DFT results

Formula; Space group; Method; Result
monoclinic NaTa2Si2O8(PO4); #9; r2SCAN; "Ta 5d PDOS per atom integrated over occupied states 2.3; centroid of the occupied Ta 5d PDOS (E_VBM = 0) -4.26 eV; Si 3p PDOS per atom integrated over occupied states 0.8; centroid of the occupied Si 3p PDOS (E_VBM = 0) -4.17 eV; P 3p PDOS per atom integrated over occupied states 1.0; centroid of the occupied P 3p PDOS (E_VBM = 0) -5.53 eV"
orthorhombic La2Ag3; #43; r2SCAN; "La 5d PDOS per atom integrated over occupied states 2.3; barycentre of the filled part of the La 5d band referenced to the Fermi energy -1.69 eV; La 4f PDOS per atom integrated over occupied states 0.1; barycentre of the filled part of the La 4f band referenced to the Fermi energy -1.77 eV; Ag 4d PDOS per atom integrated over occupied states 9.7; barycentre of the filled part of the Ag 4d band referenced to the Fermi energy -5.10 eV"
Ta3Te2Se4; P-6m2; r2SCAN+rVV10; "Ta 5d PDOS per atom integrated over occupied states 3.9; barycentre of the filled part of the Ta 5d band referenced to the Fermi energy -2.77 eV; Te 5s PDOS per atom integrated over occupied states 1.8; barycentre of the filled part of the Te 5s band referenced to the Fermi energy -11.05 eV; Te 5p PDOS per atom integrated over occupied states 4.1; barycentre of the filled part of the Te 5p band referenced to the Fermi energy -2.81 eV"
La3Pd3Bi4; I-43d; r2SCAN+rVV10; "La 5d PDOS per atom integrated over occupied states 2.1; barycentre of the filled part of the La 5d band referenced to the Fermi energy -2.01 eV; La 4f PDOS per atom integrated over occupied states 0.2; barycentre of the filled part of the La 4f band referenced to the Fermi energy -1.63 eV; Pd 4d PDOS per atom integrated over occupied states 9.3; barycentre of the filled part of the Pd 4d band referenced to the Fermi energy -2.98 eV"
monoclinic Y4GeAsS2; #10; r2SCAN; "Y 4d PDOS per atom integrated over occupied states 2.0; Ge 4s PDOS per atom integrated over occupied states 1.3; barycentre of the filled part of the Ge 4s band referenced to the Fermi energy -8.40 eV; Ge 4p PDOS per atom integrated over occupied states 3.3; barycentre of the filled part of the Ge 4p band referenced to the Fermi energy -1.88 eV; As 4s PDOS per atom integrated over occupied states 1.5"
tetragonal YNiSn3; #107; r2SCAN; "Y 4d PDOS per atom integrated over occupied states 2.1; barycentre of the filled part of the Y 4d band referenced to the Fermi energy -2.76 eV; Ni 3d PDOS per atom integrated over occupied states 9.0; barycentre of the filled part of the Ni 3d band referenced to the Fermi energy -2.56 eV; Sn 5s PDOS per atom integrated over occupied states 1.5; barycentre of the filled part of the Sn 5s band referenced to the Fermi energy -7.70 eV"
Ca2Mg3Au2Al; Cm; r2SCAN; "Au 5d PDOS per atom integrated over occupied states 9.8; barycentre of the filled part of the Au 5d band referenced to the Fermi energy -5.24 eV; Al 3p PDOS per atom integrated over occupied states 3.2; barycentre of the filled part of the Al 3p band referenced to the Fermi energy -2.38 eV"
La2NiSnN; P21/m; r2SCAN; "La 5d PDOS per atom integrated over occupied states 1.8; barycentre of the filled part of the La 5d band referenced to the Fermi energy -2.19 eV; La 4f PDOS per atom integrated over occupied states 0.2; barycentre of the filled part of the La 4f band referenced to the Fermi energy -1.73 eV; Ni 3d PDOS per atom integrated over occupied states 8.8; barycentre of the filled part of the Ni 3d band referenced to the Fermi energy -1.64 eV"
orthorhombic Sr2PdAs3; #69; r2SCAN+rVV10; "Pd 4d PDOS per atom integrated over occupied states 9.4; barycentre of the filled part of the Pd 4d band referenced to the Fermi energy -3.16 eV; As 4s PDOS per atom integrated over occupied states 1.7; barycentre of the filled part of the As 4s band referenced to the Fermi energy -11.06 eV; As 4p PDOS per atom integrated over occupied states 4.0; barycentre of the filled part of the As 4p band referenced to the Fermi energy -3.09 eV"
triclinic Y5Co2Au2; #2; r2SCAN; "Y 4d PDOS per atom integrated over occupied states 2.1; barycentre of the filled part of the Y 4d band referenced to the Fermi energy -1.83 eV; Co 3d PDOS per atom integrated over occupied states 7.9; barycentre of the filled part of the Co 3d band referenced to the Fermi energy -1.84 eV; Au 5d PDOS per atom integrated over occupied states 9.6; barycentre of the filled part of the Au 5d band referenced to the Fermi energy -5.10 eV"
orthorhombic RbKTe; #62; r2SCAN+rVV10; "Rb 4p PDOS per atom integrated over occupied states 6.0; centroid of the occupied Rb 4p PDOS (E_VBM = 0) -11.05 eV; K 3p PDOS per atom integrated over occupied states 6.0; centroid of the occupied K 3p PDOS (E_VBM = 0) -13.55 eV; Te 5s PDOS per atom integrated over occupied states 1.8; centroid of the occupied Te 5s PDOS (E_VBM = 0) -8.82 eV"
cubic YAgZn2; #225; r2SCAN; "Y 4d PDOS per atom integrated over occupied states 3.1; barycentre of the filled part of the Y 4d band referenced to the Fermi energy -2.05 eV; Ag 4d PDOS per atom integrated over occupied states 9.8; barycentre of the filled part of the Ag 4d band referenced to the Fermi energy -4.94 eV; Zn 3d PDOS per atom integrated over occupied states 9.9; barycentre of the filled part of the Zn 3d band referenced to the Fermi energy -7.48 eV"
monoclinic Sn4SI6; #12; r2SCAN+rVV10; "Sn 5s PDOS per atom integrated over occupied states 1.9; centroid of the occupied Sn 5s PDOS (E_VBM = 0) -5.60 eV; Sn 5p PDOS per atom integrated over occupied states 1.7; S 3p PDOS per atom integrated over occupied states 4.6; centroid of the occupied S 3p PDOS (E_VBM = 0) -3.11 eV; I 5p PDOS per atom integrated over occupied states 5.2"
Ta2RhGa3; P63/mmc; r2SCAN; "Ga 4p PDOS per atom integrated over occupied states 2.3; barycentre of the filled part of the Ga 4p band referenced to the Fermi energy -4.31 eV"
trigonal YScCu2Si2; #164; r2SCAN; "Y 4d PDOS per atom integrated over occupied states 2.1; barycentre of the filled part of the Y 4d band referenced to the Fermi energy -2.67 eV; Sc 3d PDOS per atom integrated over occupied states 1.9; barycentre of the filled part of the Sc 3d band referenced to the Fermi energy -2.47 eV; Cu 3d PDOS per atom integrated over occupied states 9.7; barycentre of the filled part of the Cu 3d band referenced to the Fermi energy -3.74 eV"
tetragonal Zr2NbRu5B2; #127; r2SCAN; "Zr 4d PDOS per atom integrated over occupied states 2.8; barycentre of the filled part of the Zr 4d band referenced to the Fermi energy -2.61 eV; Nb 4d PDOS per atom integrated over occupied states 4.0; barycentre of the filled part of the Nb 4d band referenced to the Fermi energy -2.88 eV; Ru 4d PDOS per atom integrated over occupied states 7.2; barycentre of the filled part of the Ru 4d band referenced to the Fermi energy -2.71 eV"
monoclinic Cs3NpF7; #8; r2SCAN+U; "Cs 5p PDOS per atom integrated over occupied states 6.0; centroid of the occupied Cs 5p PDOS (E_VBM = 0) -6.78 eV; Np 6d PDOS per atom integrated over occupied states 1.2; centroid of the occupied Np 6d PDOS (E_VBM = 0) -4.02 eV; Np 5f PDOS per atom integrated over occupied states 3.6; centroid of the occupied Np 5f PDOS (E_VBM = 0) -0.71 eV"
hexagonal SrRh6Sb3As; #187; r2SCAN; "Rh 4d PDOS per atom integrated over occupied states 8.4; barycentre of the filled part of the Rh 4d band referenced to the Fermi energy -2.69 eV; Sb 5s PDOS per atom integrated over occupied states 1.5; barycentre of the filled part of the Sb 5s band referenced to the Fermi energy -10.49 eV; Sb 5p PDOS per atom integrated over occupied states 3.4; barycentre of the filled part of the Sb 5p band referenced to the Fermi energy -4.29 eV"
Cs4SrH6; R-3c; r2SCAN+rVV10; "Cs 5p PDOS per atom integrated over occupied states 6.0; centroid of the occupied Cs 5p PDOS (E_VBM = 0) -8.07 eV; H 1s PDOS per atom integrated over occupied states 1.6; centroid of the occupied H 1s PDOS (E_VBM = 0) -0.62 eV"
monoclinic AgMo6Te6; #12; r2SCAN+rVV10; "Te 5p PDOS per atom integrated over occupied states 4.3; barycentre of the filled part of the Te 5p band referenced to the Fermi energy -2.89 eV"
potassium Kurrol's salt (KPO3); #14; r2SCAN; "K 3p PDOS per atom integrated over occupied states 6.0; centroid of the occupied K 3p PDOS (E_VBM = 0) -10.57 eV; P 3p PDOS per atom integrated over occupied states 1.2; centroid of the occupied P 3p PDOS (E_VBM = 0) -5.12 eV; O 2p PDOS per atom integrated over occupied states 5.0; centroid of the occupied O 2p PDOS (E_VBM = 0) -2.43 eV"
Bi4Ti3O12; Aea2; r2SCAN; "O 2p PDOS per atom integrated over occupied states 4.9; centroid of the occupied O 2p PDOS (E_VBM = 0) -2.47 eV"
hexagonal BaNi6Ga4; #187; r2SCAN; "Ba 5p PDOS per atom integrated over occupied states 5.9; barycentre of the filled part of the Ba 5p band referenced to the Fermi energy -12.94 eV; Ni 3d PDOS per atom integrated over occupied states 8.9; barycentre of the filled part of the Ni 3d band referenced to the Fermi energy -1.81 eV; Ga 4s PDOS per atom integrated over occupied states 1.3; barycentre of the filled part of the Ga 4s band referenced to the Fermi energy -6.79 eV"
CeMnAl2; Cmcm; r2SCAN; "Al 3p PDOS per atom integrated over occupied states 2.1; barycentre of the filled part of the Al 3p band referenced to the Fermi energy -2.83 eV"